Sn4AuSb (C2/c) by WC → N(E) within ~0.4 eV of EF 0.485 states/eV per atom
Zn4IrY5 (P4/mmm), neutral Zn_Y center (site 3 of 3), cell size N_atoms = 40 by r2SCAN+SOC → N(E) within ~0.4 eV of EF 0.664 states/eV per atom
ZrPt3S2Se6 (P3m1) by r2SCAN+D3(BJ) → N(E) within ~0.4 eV of EF 0.137 states/eV per atom
Mn5Si3-type Zr5Si3 (P63/mcm), Ir substituting for Zr (8-fold site), 1 in 20 by LAK → N(E) within ~0.4 eV of EF 0.537 states/eV per atom
RuZrGe (Pnma) by SCAN (remark: doubtful: the average over energy may be far from the value at the Fermi level itself, and can even change the other way) → N(E) within ~0.4 eV of EF 0.415 states/eV per atom
TiNbRu2 (P4/mmm), neutral Nb vacancy, 32-atom cell by MS-B86bl → N(E) within ~0.4 eV of EF 0.529 states/eV per atom
Bi2AuPd3Sb6 (R-3), P_Bi center, 1 of 8 replaced by DFT (PBEsol) → N(E) within ~0.4 eV of EF 0.400 states/eV per atom
Sc3AlN2 (P63/mmc), P substituting for N, 1 in 16 by r2SCAN meta-GGA → N(E) within ~0.4 eV of EF 0.328 states/eV per atom
NiCo2Hf3Si3 (P3m1), neutral Si_i center, cell size N_atoms = 36 by r2SCAN+rVV10 → N(E) within ~0.4 eV of EF 0.486 states/eV per atom
Mg3Zr (P4/mmm), neutral Mg interstitial, 32-atom cell by r2SCAN-L → N(E) within ~0.4 eV of EF 0.576 states/eV per atom
Mo5V3N8 (P-3m1) by r2SCAN+SOC → N(E) within ~0.4 eV of EF 0.476 states/eV per atom
Hf5Si3 (P63/mcm), Ru substituting for Hf (8-fold site), 1 in 20 by DFT (PBEsol) → N(E) within ~0.4 eV of EF 0.546 states/eV per atom